Task: estimate the DFT (LDA) result for CaPd5 (space group P6/mmm, #191) (at the lattice parameters of SrPd5).
Answer: mean density of states in a window of roughly ±0.2 eV centred on E_F 0.864 states/eV per atom

Task: estimate the LAK result for NaAlPb (space group P4/nmm, #129) (remark: doubtful).
Answer: mean density of states in a window of roughly ±0.2 eV centred on E_F 0.178 states/eV per atom

Q: What does PW91 give for Ni2Pd (space group P-6m2, #187)?
A: The mean density of states in a window of roughly ±0.2 eV centred on E_F is 1.955 states/eV per atom, the spin polarisation near the Fermi level is -79.97 % and the largest local spin magnetic moment μ_spin is 0.788 μB.

Q: What does DFT-PBEsol give for LiAlNb2O6 (space group Pmm2, #25) (pressurized to 6 GPa)?
A: The mean density of states in a window of roughly ±0.2 eV centred on E_F is 0.404 states/eV per atom.

Q: What does DFT-PBE give for Hf5CO4 (space group R-3m, #166) (at the lattice parameters of Hf5CN4)?
A: The mean density of states in a window of roughly ±0.2 eV centred on E_F is 0.400 states/eV per atom.

Task: estimate the AM05 result for Na (space group Im-3m, #229).
Answer: mean density of states in a window of roughly ±0.2 eV centred on E_F 0.434 states/eV per atom, average electron speed at the Fermi level 11.34 10⁵ m/s, shear modulus (VRH average) 4.51 GPa, E_VRH 11.70 GPa, elastic stiffness constant C11 12.69 GPa and elastic stiffness constant C12 8.00 GPa
As measured, Na (Im-3m) has a shear modulus of 2.53 GPa, a Young's modulus of 6.8 GPa (bcc, 298 K), a C11 of 7.59 GPa (single crystal, 298 K) and a C12 of 6.2 GPa (bcc, 298 K).

Task: estimate the DFT-PBEsol result for κ-Co3AlC (space group Pm-3m) (+3% shear strain between [110] and [001]) (remark: doubtful).
Answer: mean density of states in a window of roughly ±0.2 eV centred on E_F 0.496 states/eV per atom

Q: What does DFT-PBE give for CrCoTe2 (space group P-3m1, #164)?
A: The mean density of states in a window of roughly ±0.2 eV centred on E_F is 0.585 states/eV per atom, the average electron speed at the Fermi level is 3.019 10⁵ m/s, the spin polarisation near the Fermi level is 3.10 % and the largest local spin magnetic moment μ_spin is 3.168 μB.

Task: estimate the BLYP result for NbMoCo6 (space group P-6m2, #187).
Answer: mean density of states in a window of roughly ±0.2 eV centred on E_F 0.903 states/eV per atom, spin polarisation near the Fermi level 9.61 % and largest local spin magnetic moment μ_spin 0.349 μB

Task: estimate the DFT-PBE result for Fe2Co3Ag3 (space group P4mm, #99).
Answer: mean density of states in a window of roughly ±0.2 eV centred on E_F 0.805 states/eV per atom and largest local spin magnetic moment μ_spin 2.932 μB

Task: estimate the DFT-PBE result for Mn2RuNbO6 (space group R3, #146) (remark: not the ground state).
Answer: mean density of states in a window of roughly ±0.2 eV centred on E_F 0.357 states/eV per atom, spin polarisation near the Fermi level 99.91 % and largest local spin magnetic moment μ_spin 4.613 μB

Task: estimate the optB86b-vdW result for ReRu (space group R-3m).
Answer: mean density of states in a window of roughly ±0.2 eV centred on E_F 0.994 states/eV per atom and average electron speed at the Fermi level 5.674 10⁵ m/s

Q: What does DFT-PBEsol give for CoNi3Ge2Si2 (space group Pm, #6) (+1.5% isotropic strain within the (001) plane)?
A: The mean density of states in a window of roughly ±0.2 eV centred on E_F is 0.293 states/eV per atom, the ΔE vs. the undeformed cell is 4.859 meV atom⁻¹ and the mean in-plane normal stress in the tension-positive convention is 4.095 GPa.

Q: What does WC give for HfTa2NbN4 (space group Cmmm) (at 4.5 GPa)?
A: The mean density of states in a window of roughly ±0.2 eV centred on E_F is 0.380 states/eV per atom.

Task: estimate the DFT-PBEsol result for Ni2GeSi (space group Pmm2, #25) (+1% isotropic strain within the (001) plane).
Answer: mean density of states in a window of roughly ±0.2 eV centred on E_F 0.315 states/eV per atom, average electron speed at the Fermi level 5.787 10⁵ m/s and mean in-plane normal stress in the tension-positive convention 2.758 GPa

Task: estimate the revTPSS result for Cr3Fe3Sn2 (space group P-6m2, #187) (+2% strain applied along the [0001] axis).
Answer: mean density of states in a window of roughly ±0.2 eV centred on E_F 0.632 states/eV per atom, spin polarisation near the Fermi level 22.53 % and largest local spin magnetic moment μ_spin 2.334 μB

Task: estimate the DFT (LDA) result for TaWCo6 (space group P-6m2, #187).
Answer: mean density of states in a window of roughly ±0.2 eV centred on E_F 0.974 states/eV per atom

Task: estimate the DFT (LDA) result for bcc W.
Answer: mean density of states in a window of roughly ±0.2 eV centred on E_F 0.466 states/eV per atom and average electron speed at the Fermi level 8.495 10⁵ m/s

Q: What does optB88-vdW give for NbWS2Se2 (space group P-6m2, #187) (+3% strain applied along the [11-20] axis)?
A: The mean density of states in a window of roughly ±0.2 eV centred on E_F is 0.464 states/eV per atom.

Task: estimate the DFT-r2SCAN result for Ag2In (space group Cm, #8) (+1.2% isotropic strain within the (001) plane).
Answer: mean density of states in a window of roughly ±0.2 eV centred on E_F 0.227 states/eV per atom, ΔE vs. the undeformed cell 2.168 meV atom⁻¹ and mean in-plane normal stress in the tension-positive convention 1.383 GPa

Task: estimate the DFT-PBE result for rock-salt LaSe (space group Fm-3m).
Answer: mean density of states in a window of roughly ±0.2 eV centred on E_F 0.531 states/eV per atom, average electron speed at the Fermi level 8.127 10⁵ m/s, shear modulus (VRH average) 28.56 GPa, E_VRH 75.50 GPa, elastic stiffness constant C11 171.4 GPa and elastic stiffness constant C12 20.05 GPa

Task: estimate the DFT (LDA) result for CoRu3GeSi3 (space group Pm, #6) (at the lattice parameters of CoPt3GeSi3).
Answer: mean density of states in a window of roughly ±0.2 eV centred on E_F 0.900 states/eV per atom

Q: What does GFN1-xTB (tight binding) give for Nb2S3Se (space group P3m1, #156)?
A: The mean density of states in a window of roughly ±0.2 eV centred on E_F is 1.485 states/eV per atom.

Q: What does DFT-PBE give for Nb2CO (space group P-6m2, #187) (sheared by +1.5% between the [11-20] and [1-100] axes)?
A: The mean density of states in a window of roughly ±0.2 eV centred on E_F is 0.120 states/eV per atom, the ΔE vs. the undeformed cell is 1.078 meV atom⁻¹ and the shear stress is 2.114 GPa.

Q: What does DFT-PBE give for Pd3Co3Si2 (space group Pmmm, #47)?
A: The mean density of states in a window of roughly ±0.2 eV centred on E_F is 0.903 states/eV per atom, the spin polarisation near the Fermi level is -69.62 % and the largest local spin magnetic moment μ_spin is 1.399 μB.

Q: What does RPBE give for TaW2Mo (space group F-43m)?
A: The mean density of states in a window of roughly ±0.2 eV centred on E_F is 0.405 states/eV per atom and the average electron speed at the Fermi level is 7.878 10⁵ m/s.

Task: estimate the DFT-PBEsol result for RhNiAl2 (space group P4/mmm, #123) (-3.6% isotropic strain within the (001) plane).
Answer: mean density of states in a window of roughly ±0.2 eV centred on E_F 0.343 states/eV per atom, average electron speed at the Fermi level 5.663 10⁵ m/s, ΔE vs. the undeformed cell 18.60 meV atom⁻¹ and mean in-plane normal stress in the tension-positive convention -6.359 GPa

Q: What does DFT-PBEsol give for Ag3Cu3Sn2 (space group R3m, #160)?
A: The mean density of states in a window of roughly ±0.2 eV centred on E_F is 0.234 states/eV per atom.

Task: estimate the DFT (LDA) result for Au4InSn (space group R3, #146).
Answer: mean density of states in a window of roughly ±0.2 eV centred on E_F 0.289 states/eV per atom

Q: What does DFT-PBE give for ZrReS3Te (space group P3m1) (on the lattice of MoReS3Te)?
A: The mean density of states in a window of roughly ±0.2 eV centred on E_F is 0.974 states/eV per atom.

Task: estimate the DFT-PBE result for NdNiO3 (space group Pm-3m).
Answer: mean density of states in a window of roughly ±0.2 eV centred on E_F 1.664 states/eV per atom, spin polarisation near the Fermi level 88.19 % and largest local spin magnetic moment μ_spin 2.861 μB
In the lab, NdNiO3 (perovskite, Pnma) shows an ordered moment of 2 μB (for Nd, 0.2 K, large-moment Nd site).

Q: What does DFT-r2SCAN give for Ti5Al2C3 MAX phase ((0001) in-plane biaxial strain of +3%, no out-of-plane cell relaxation)?
A: The mean density of states in a window of roughly ±0.2 eV centred on E_F is 0.299 states/eV per atom, the ΔE vs. the undeformed cell is 29.15 meV atom⁻¹ and the mean in-plane normal stress in the tension-positive convention is 11.25 GPa.